{"formula": "CSb3", "sg": "C2/m", "xc": "r²SCAN+rVV10", "enthalpy of formation [eV atom⁻¹]": 0.14}
{"formula": "GaTiO3", "sg": "P21/c", "xc": "r²SCAN+U", "enthalpy of formation [eV atom⁻¹]": -2.70}
{"formula": "CuF3 (copper(III) fluoride)", "sg": "R-3", "xc": "r²SCAN+rVV10", "enthalpy of formation [eV atom⁻¹]": -1.64}
{"formula": "ScZr8Co9Ni3Sn9", "sg": "P31m", "xc": "r2SCAN", "enthalpy of formation [eV atom⁻¹]": -0.50}
{"formula": "WN2 (tungsten dinitride)", "sg": "Fd-3m", "xc": "r2SCAN", "enthalpy of formation [eV atom⁻¹]": -0.30}
{"formula": "Zr3O", "sg": "P6222", "xc": "r2SCAN", "enthalpy of formation [eV atom⁻¹]": -1.50}
{"formula": "GeSe2S", "sg": "P-1", "xc": "r2SCAN", "enthalpy of formation [eV atom⁻¹]": -0.20}
{"formula": "CrBi3As", "sg": "P3", "xc": "r²SCAN+rVV10", "enthalpy of formation [eV atom⁻¹]": -0.06}
{"formula": "Sr2VO4F", "sg": "C2/m", "xc": "r2SCAN", "enthalpy of formation [eV atom⁻¹]": -3.28}
{"formula": "La2CuTi4O12", "sg": "Cmmm", "xc": "HSE06", "enthalpy of formation [eV atom⁻¹]": -3.00}
{"formula": "Ba2PtSn", "sg": "Cmcm", "xc": "r2SCAN", "enthalpy of formation [eV atom⁻¹]": -0.76}
{"formula": "Sc(AsF6)F2", "sg": "P-1", "xc": "HSE06+D3", "enthalpy of formation [eV atom⁻¹]": -2.95}
{"formula": "CaSc2Ni", "sg": "Pnma", "xc": "r2SCAN", "enthalpy of formation [eV atom⁻¹]": -0.08}
{"formula": "IrO3", "sg": "Fd-3m", "xc": "r2SCAN", "enthalpy of formation [eV atom⁻¹]": -0.53}
{"formula": "Ba2Sb", "sg": "P21/c", "xc": "r²SCAN+rVV10", "enthalpy of formation [eV atom⁻¹]": -1.07}
{"formula": "Ga2MoO6", "sg": "Pbcn", "xc": "r2SCAN", "enthalpy of formation [eV atom⁻¹]": -2.03}